Calculated properties

B3LYP-D4/C-PCM run on reaction of aqueous HF with Si(SiH3)3-H (a cluster model of silicon) that breaks the Si-H bond, associative pathway, 6 additional explicit waters, etchant concentration 1 mol/L (remark: this method missed its lab check) finished: rise in G at 25 °C evaluated between the same two points as the ωB97M-V barrier = 111.3 kJ mol⁻¹
B3LYP-D4/C-PCM run on hydrolytic cleavage of the zinc–sulfur bond of the ZnS model compound Zn(OH)(H2O)2-SH by H2O in an aqueous medium, 3 extra explicit H2O, pure water, hydrolysis reaction (remark: this method missed its lab check; the metal has fewer neighbors than in many solids, so may react far more easily than its film; the metal may hold too few waters; ωB97M-V's barriers on metals are below measured ones) finished: rise in G at 25 °C evaluated between the same two points as the ωB97M-V barrier = 68.2 kJ mol⁻¹
B3LYP-D4/C-PCM run on Ge-Si hydrolysis step in acidic wet etching of SiGe (modeled by the GeH(OH)2-SiH3 cluster) with aqueous H3O⁺, 3 more waters included explicitly, 1 mol dm⁻³ etchant, proceeds dissociatively (remark: this method missed its lab check; probably too high, as the hydronium must stay beside the bond; ωB97M-V's barriers for Ge and SiGe are far above those from measured etch rates) finished: rise in G at 25 °C evaluated between the same two points as the ωB97M-V barrier = 203.3 kJ mol⁻¹
B3LYP-D4/C-PCM run on the aqueous cleavage of the Si-H bond of SiH2(NH2)-H (a cluster model of hydrogen-rich nitride or polysilazane) by water, 3 further explicit waters, in pure water, associative path (remark: this method missed its lab check; probably overstates the barrier, as another protonated group would leave first) finished: rise in G at 25 °C evaluated between the same two points as the ωB97M-V barrier = 95.5 kJ mol⁻¹
B3LYP-D4/C-PCM run on breaking of the Y-O bond by H3PO4(aq) in yttrium silicate modeled as the cluster Y(OH)2(H2O)-OSi(OH)3, microsolvated by 3 extra waters, 1 mol/L etchant, metal binds the entering ligand first (remark: this method missed its lab check; the metal has fewer neighbors than in many solids, so may react far more easily than its film; the metal may hold too few waters; ωB97M-V's barriers on metals are below measured ones; forms with a further bridge, which can be much lower, were left out) finished: rise in G at 25 °C evaluated between the same two points as the ωB97M-V barrier = 38.8 kJ mol⁻¹
B3LYP-D4/C-PCM run on aqueous-phase Nb–N bond scission by F⁻ in the model cluster NbO(OH)2-NHNbO(OH)2 for the oxidised surface of niobium nitride, microsolvated by 3 extra waters, 1 mol/L etchant, metal binds the entering ligand first (remark: this method missed its lab check; the metal has fewer neighbors than in many solids, so may react far more easily than its film; the metal may hold too few waters; ωB97M-V's barriers on metals are below measured ones; forms with a further bridge, which can be much lower, were left out) finished: rise in G at 25 °C evaluated between the same two points as the ωB97M-V barrier = 24.3 kJ mol⁻¹
B3LYP-D4/C-PCM run on aqueous cleavage of the Si-H bond of SiF3-H by F⁻ with NH4⁺, 3 additional explicit water molecules, 1 M preassociated etchant, associative pathway (remark: this method missed its lab check) finished: rise in G at 25 °C evaluated between the same two points as the ωB97M-V barrier = 67.6 kJ mol⁻¹
B3LYP-D4/C-PCM run on Si–O bond scission by water in the low-k SiOCH cluster model Si(CH3)2F–OSiH3 under aqueous conditions, associative reaction in pure water with 3 more waters included explicitly (remark: this method missed its lab check) finished: rise in G at 25 °C evaluated between the same two points as the ωB97M-V barrier = 102.3 kJ mol⁻¹